Zr<sub>3</sub>Re<sub>2</sub>OsSi<sub>2</sub>B [Amm2, orthorhombic], (120) surface plane
functional: r²SCAN
surface energy per unit area: 2.73 J/m2

magnesium selenide [P6<sub>3</sub>/mmc, hexagonal], (21-30) surface plane
functional: r²SCAN
surface energy per unit area: 0.63 J/m2

BaZr<sub>2</sub>As [Cmcm, orthorhombic]
functional: r²SCAN
computed band-gap energy: 0.00 eV

LuZr<sub>2</sub>NiPt<sub>2</sub>Sn<sub>2</sub>Bi [C222<sub>1</sub>, orthorhombic]
functional: r²SCAN
net spin moment: 0.00 μB per atom

CsCdZn3Ga3Al2Te3Se9 [P1]
functional: r2SCAN+rVV10
bulk modulus B: 37 GPa

TaW<sub>4</sub> [I4/m, tetragonal]
functional: r²SCAN
shear modulus G: 137 GPa
Young's modulus (Y): 355 GPa
lab value: Ta0.2W0.8 (alloy, Im-3m): Young's modulus 321 GPa (polycrystal, powder metallurgy, read from smoothed curve)

CoIr2 [Immm]
functional: r²SCAN
formation energy of the most stable exchange antisite pair: 0.06 eV

CaY<sub>4</sub>N<sub>4</sub> [I4/m, tetragonal]
functional: r²SCAN
bulk modulus B: 121 GPa

TcSi<sub>15</sub>N<sub>32</sub> [R-3, rhombohedral]
functional: r²SCAN
E<sub>form</sub>: -0.53 eV per atom

layered lithium chromium oxide
functional: HSE
computed lowest direct bandgap: 5.04 eV
ρ<sub>calc</sub>: 4.35 g cm⁻³
decomposition energy ΔE<sub>d</sub> (compound minus competing phases): -145 meV per atom

barium copper sulfur fluoride [P4/nmm, tetragonal]
functional: an optimally tuned hybrid (PBE-based)
tuned short-range exact-exchange admixture: 25.3 %
Wannier spread Ω of the orbital used for tuning: 2.18 Å²

Pd<sub>5</sub>Se<sub>4</sub> [P2, monoclinic]
functional: r²SCAN
ρ<sub>calc</sub>: 7.66 g cm⁻³
decomposition energy ΔE<sub>d</sub> (compound minus competing phases): 90 meV per atom
total density of states (TDOS) at E<sub>F</sub>: 0.44 per eV per atom